formula	space group	case	functional	remark	result
alpha-Ta$_{2}$C	P$\bar{3}$m1, No. 164	at p = 3 GPa	PBEsol	doubtful	mean Fermi velocity ⟨v$_{F}$⟩ 4.091 10⁵ m/s
RbIn	Fd$\bar{3}$m, No. 227	-	optB88-vdW	-	mean Fermi velocity ⟨v$_{F}$⟩ 4.469 10⁵ m/s
hcp Zn	-	at p = 12 GPa	r2SCAN	doubtful	mean Fermi velocity ⟨v$_{F}$⟩ 15.03 10⁵ m/s
SrPb	Cmcm, No. 63	-	LAK	doubtful	mean Fermi velocity ⟨v$_{F}$⟩ 4.519 10⁵ m/s
B2 CoAl	Pm-3m	+2.25% uniaxial strain along [110]	PBEsol	doubtful	mean Fermi velocity ⟨v$_{F}$⟩ 2.878 10⁵ m/s
L21 TiRu$_{2}$Al	-	-	PBEsol	-	mean Fermi velocity ⟨v$_{F}$⟩ 3.391 10⁵ m/s; shear modulus (VRH average) 100.7 GPa; modulus of elasticity (Hill average) 263.5 GPa; elastic stiffness c11 360.2 GPa; elastic stiffness c12 163.2 GPa; elastic stiffness c44 102.3 GPa
CaCuSe$_{2}$	P4/mmm, No. 123	-	PBEsol	-	mean Fermi velocity ⟨v$_{F}$⟩ 6.933 10⁵ m/s
Ti$_{2}$RhCu	P4mm, No. 99	-	PBE	-	mean Fermi velocity ⟨v$_{F}$⟩ 2.599 10⁵ m/s
TiAg	P4/nmm	on the lattice of TiCd	PBEsol	doubtful	mean Fermi velocity ⟨v$_{F}$⟩ 2.364 10⁵ m/s
B2 IrAl	-	-	MS2	-	mean Fermi velocity ⟨v$_{F}$⟩ 4.770 10⁵ m/s
MoAl$_{2}$	P6/mmm, No. 191	-	rSCAN	doubtful	mean Fermi velocity ⟨v$_{F}$⟩ 4.109 10⁵ m/s
B2 PdCu	Pm-3m	+1.2% biaxial strain in the (001) plane	PBEsol	-	mean Fermi velocity ⟨v$_{F}$⟩ 3.640 10⁵ m/s; Drude plasma energy ħω_p averaged over directions 5.901 eV; intraband plasma energy for polarisation parallel to the basal plane 5.860 eV; Drude plasma energy ħω_p along the c axis 5.981 eV; direction-averaged ρλ 8.852 10⁻¹⁶ Ω m²; ρ$_{0λ}$ within the basal plane 8.885 10⁻¹⁶ Ω m²
LaZn$_{3}$	Pm$\bar{3}$m, No. 221	-	rev-vdW-DF2	doubtful	mean Fermi velocity ⟨v$_{F}$⟩ 3.192 10⁵ m/s
ordered Ta$_{0.5}$Nb$_{0.5}$N	P4/mmm, No. 123	-	r2SCAN+SOC	doubtful	mean Fermi velocity ⟨v$_{F}$⟩ 8.440 10⁵ m/s
NiAs-type ZrTe	-	-	PBEsol	doubtful	mean Fermi velocity ⟨v$_{F}$⟩ 3.262 10⁵ m/s; Drude plasma energy ħω_p averaged over directions 2.688 eV; Drude plasma energy ħω_p along the c axis 2.762 eV
CsCl-type ZnAu	-	-	PBEsol	doubtful	mean Fermi velocity ⟨v$_{F}$⟩ 16.03 10⁵ m/s